crystal; case; functional; remark; core-level Hf 4f7/2 binding-energy shift (relative to the substrate's own line) [eV]; final-state (screening) part of the Hf 4f7/2 shift (relative to the substrate's own line) [eV]
fluorinated monoclinic HfO2(-111), with 18.3 F per nm²; "surface Hf atom (bonded to 4 O and 4 F; 2.4 Å below the adsorbate-free surface's top heavy atom) beside reacted AlMe3 (split into CH3Al (on F) and C2H6 (with no bond to the surface)), coverage 0.76 per nm²"; r2SCAN ΔSCF on r2SCAN+rVV10 geometries; "its lab check passed, but had no case like this; the surface is metastable, as it has a lower form; other products may be lower; less sure, as electrons probably drifted into a level that the hole pulls down; less sure for a transition metal in a compound"; -0.87; -0.72